When LaYCu2S2Te2 (space group No. 7) is calculated with HSE06, the K0 is 65 GPa.
We ran mBEEF on the (100) surface of Sc2Te3 (scandium telluride) (space group No. 70) (t_film = 4.1 Å) (remark: doubtful: it includes the strain energy of another functional's geometry) and found that its surface energy γ is 0.51 J m⁻².